Computed values

formula, symmetry, case, functional, remark, result, lab value
As3 B3 Ga1 Sb1, #156, -, PBEsol, -, volume 16.7 Å³ per atom, -
hexagonal Sb2Te, -, "biaxial ε∥ = -0.75%, (10-10) plane", vdW-DF-cx, -, "density of states within about 0.2 eV of the Fermi level 0.082 states/eV per atom; energy relative to the unstrained cell 0.777 meV/atom; mean in-plane stress, positive in tension -0.398 GPa", -
Ca1 Ge1 K2 S4 Sn1, #8, -, r2SCAN, -, elastic Debye temperature 223.8 K, -
Au1 Cs3 I2, #139, -, PBEsol, without LO-TO splitting, highest zone-center phonon 71 cm⁻¹, -
Al2 Ga1 In3 P6, #12, -, r2SCAN, without LO-TO splitting, highest zone-center phonon 286 cm⁻¹, -
Ti3Co, Immm, -, WC, -, theoretical band gap 0.00 eV, "Ti3Co (phase not stated): band gap = 0 eV (a metal, no gap)"
TaGeSi, F222, -, TM, -, volume 15.1 Å³ per atom, -
YCo2NiB, P4/mmm, on the lattice of YRh2NiB, HISS, doubtful; without LO-TO splitting, highest zone-center phonon 595 cm⁻¹, -